Calculated properties

According to r2SCAN, In<sub>2</sub>Ti<sub>3</sub>ZrN<sub>2</sub> in P3m1 has a (ρλ)_max (worst transport axis) of 38.5 ×10⁻¹⁶ Ω m².

According to r2SCAN, Tb₄PtGa₁₂ in Im3̄m has an average volume per atom of 18.5 Å³/atom.

At the r2SCAN level, In<sub>2</sub>RhZr in I4/mmm shows a (ρλ)_max (worst transport axis) of 19.1 ×10⁻¹⁶ Ω m².

According to HSE06, C<sub>18</sub>H<sub>14</sub>BrNO<sub>2</sub>S in P-1 has a theoretical bandgap of 3.92 eV.

At the r2SCAN level, Cr<sub>4</sub>ZnCuSe<sub>8</sub> in F-43m shows a PDOS(E<sub>F</sub>) of copper 3d orbitals per eV per atom of Cu of 0.54, a PDOS(E<sub>F</sub>) of zinc 3d orbitals per eV per atom of Zn of 0.017, a PDOS(E<sub>F</sub>) of chromium 3d orbitals per eV per atom of Cr of 0.23 and a PDOS(E<sub>F</sub>) of selenium 4p orbitals per eV per atom of Se of 0.42.

At the r2SCAN level, PmPrO<sub>2</sub>S in P3m1 shows a VB1–VB2 splitting of 0.00 eV.

At the r2SCAN level, ZnSeO<sub>3</sub> (zinc selenite) in P2<sub>1</sub>/c shows a zinc electric field gradient (V<sub>zz</sub>) of -2.69 ×10²¹ V/m², a quadrupole asymmetry parameter for zinc of 0.33, an absolute value of the nuclear quadrupole coupling constant of zinc of 7.95 MHz, a highest-frequency Zn NQR line of 2.34 MHz, a selenium electric field gradient (V<sub>zz</sub>) of -35.0 ×10²¹ V/m² and a quadrupole asymmetry parameter for selenium of 0.14.

At the r2SCAN level, ZnZrHf in Fmmm shows an unscreened Drude plasma frequency ħω_p of 2.93 eV, a lowest unscreened intraband plasma energy over electric-field directions of 2.65 eV, a lowest-energy plasmon of 16.45 eV, a −ε′/ε″ (633 nm) of 0.23, an opaque-surface solar absorptance α<sub>sol</sub> of 38 % and a daylight transmission at 10 nm thickness of 21 %.

At the r2SCAN+rVV10 level, CuRhBa<sub>4</sub> in P2/m shows a density of states at the Fermi level of 0.51 per eV per atom.

At the r2SCAN level, TiTa5Nb4 in P4/mmm shows a Ti-site μ<sub>spin</sub> magnitude (incl. SOC) of 0.83 Bohr magnetons.

According to r2SCAN+U, K3Ra2UO6 in C2/m has a radium electric field gradient (V<sub>zz</sub>) of 42.4 ×10²¹ V/m² and a quadrupole asymmetry parameter for radium of 0.19.

At the r2SCAN level, Ta4CrSi3 in I4/mcm shows a bulk modulus K of 206 GPa.